Computed values

At the B2GP-PLYP-D3(BJ)//ωB97X-D3(BJ) level, the gas-phase dissociative electron attachment e⁻ + RuMeF3 → RuF3 + CH3⁻ (remark: not checked against measurements; a ground state's spin is unsure) shows a thermodynamic threshold (T = 0 K) of 2.10 eV.

According to B2GP-PLYP-D3(BJ)//ωB97X-D3(BJ), the gas-phase dissociative ionization e⁻ + TiMeCl3 → TiCl3 + CH3⁺ + 2 e⁻ (remark: not checked against measurements) has a thermodynamic threshold (T = 0 K) of 12.09 eV.

According to B2GP-PLYP-D3(BJ)//ωB97X-D3(BJ), the As⁺ + SH + 2e⁻ product channel in the electron ionization of gas-phase As(SH) (remark: not checked against measurements; an atom's spin-orbit lowering may be too small) has a thermodynamic threshold (T = 0 K) of 12.12 eV.

At the ωB97M-V//ωB97X-D3(BJ) level, dissociative electron attachment to gas-phase HfCl4(OH2) yielding HfCl3(OH2)⁻ + Cl (remark: not checked against measurements) shows a thermodynamic threshold (T = 0 K) of 4.04 eV.

At the ωB97M-V//ωB97X-D3(BJ) level, dissociative electron attachment to gas-phase MoBr2(CO)2 yielding MoBr(CO)2⁻ + Br (remark: not checked against measurements) shows a thermodynamic threshold (T = 0 K) of 1.00 eV.

At the ωB97M-V//ωB97X-D3(BJ) level, the dissociation of an isolated YH2 molecule into YH and H⁻ upon capture of a free electron (remark: not checked against measurements) shows a thermodynamic threshold (T = 0 K) of 1.81 eV.

At the PBE0-D3(BJ)//ωB97X-D3(BJ) level, the gas-phase ion-pair formation e⁻ + Mo(EtCp)2H → Mo(EtCp)2⁺ + H⁻ + e⁻ (remark: not checked against measurements) shows a thermodynamic threshold (T = 0 K) of 7.58 eV.

At the PBE0-D3(BJ)//ωB97X-D3(BJ) level, dissociative electron attachment to gas-phase SnCl4 yielding SnCl3⁻ + Cl (remark: not checked against measurements) shows a thermodynamic threshold (T = 0 K) of -0.51 eV.

According to B2GP-PLYP-D3(BJ)//ωB97X-D3(BJ), the gas-phase dissociative ionization e⁻ + TiClBr2 → TiBr2 + Cl⁺ + 2 e⁻ (remark: not checked against measurements) has a thermodynamic threshold (T = 0 K) of 17.33 eV.

At the B2GP-PLYP-D3(BJ)//ωB97X-D3(BJ) level, the gas-phase ion-pair formation e⁻ + Ti(C5Me5) → Ti⁺ + C5Me5⁻ + e⁻ (remark: not checked against measurements; a ground state's spin is unsure) shows a thermodynamic threshold (T = 0 K) of 8.82 eV.

At the CCSD(T)//ωB97X-D3(BJ) level, electron-attachment-induced dissociation of gaseous MgCl into Cl⁻ and a neutral magnesium atom (remark: not checked against measurements) shows a thermodynamic threshold (T = 0 K) of -0.33 eV.

At the r²SCAN-D4//ωB97X-D3(BJ) level, the gas-phase dissociative electron attachment e⁻ + CoI3 → CoI2 + I⁻ (remark: not checked against measurements) shows a thermodynamic threshold (T = 0 K) of -1.42 eV.

At the PBE0-D3(BJ)//ωB97X-D3(BJ) level, the dissociation of an isolated SbO2Cl molecule into SbOCl and O⁻ upon capture of a free electron (remark: not checked against measurements) shows a thermodynamic threshold (T = 0 K) of 0.73 eV.

According to r²SCAN-D4//ωB97X-D3(BJ), e + BH2Br → H + BHBr+ + 2e (dissociative ionization, gas phase) (remark: not checked against measurements) has a thermodynamic threshold (T = 0 K) of 11.86 eV.

At the r²SCAN-D4//ωB97X-D3(BJ) level, the gas-phase dissociative ionization e⁻ + WF2(NH2) → WF2 + NH2⁺ + 2 e⁻ (remark: not checked against measurements; a ground state's spin is unsure) shows a thermodynamic threshold (T = 0 K) of 15.23 eV.

At the r²SCAN-D4//ωB97X-D3(BJ) level, the gas-phase dissociative ionization e⁻ + SiMe2F → SiMe2⁺ + F + 2 e⁻ (remark: not checked against measurements) shows a thermodynamic threshold (T = 0 K) of 13.26 eV.

At the PBE0-D3(BJ)//ωB97X-D3(BJ) level, the gas-phase dissociative ionization e⁻ + TiCp(NH2)2 → Ti(NH2)2⁺ + Cp + 2 e⁻ (remark: not checked against measurements) shows a thermodynamic threshold (T = 0 K) of 10.48 eV.

According to r²SCAN-D4//ωB97X-D3(BJ), the gas-phase reaction e + Cu(NH3) → NH3⁺ + Cu + 2e (remark: not checked against measurements) has a thermodynamic threshold (T = 0 K) of 10.65 eV.

According to r²SCAN-D4//ωB97X-D3(BJ), the dissociation of an isolated CoFCl2 molecule into CoCl2 and F⁻ upon capture of a free electron (remark: not checked against measurements) has a thermodynamic threshold (T = 0 K) of 0.19 eV.

At the CCSD(T)//ωB97X-D3(BJ) level, the gas-phase ion-pair formation e⁻ + ZnMeEt → ZnEt⁺ + CH3⁻ + e⁻ (remark: not checked against measurements) shows a thermodynamic threshold (T = 0 K) of 10.07 eV.

At the r²SCAN-D4//ωB97X-D3(BJ) level, e + CHCl2I → Cl + CHClI+ + 2e (dissociative ionization, gas phase) shows a thermodynamic threshold (T = 0 K) of 11.00 eV.

According to PBE0-D3(BJ)//ωB97X-D3(BJ), Cl⁺ fragment ion production via e⁻ + MoCl(CO)2 → Mo(CO)2 + Cl⁺ + 2e⁻ in the gas phase (remark: not checked against measurements; a ground state's spin is unsure) has a thermodynamic threshold (T = 0 K) of 17.28 eV.

According to r²SCAN-D4//ωB97X-D3(BJ), the gas-phase ion-pair formation e⁻ + Ru(allyl)I → Ru(allyl)⁺ + I⁻ + e⁻ (remark: not checked against measurements) has a thermodynamic threshold (T = 0 K) of 6.72 eV.

According to r²SCAN-D4//ωB97X-D3(BJ), Br⁺ fragment ion production via e⁻ + FeBr2 → FeBr + Br⁺ + 2e⁻ in the gas phase (remark: not checked against measurements; a ground state's spin is unsure) has a thermodynamic threshold (T = 0 K) of 15.96 eV.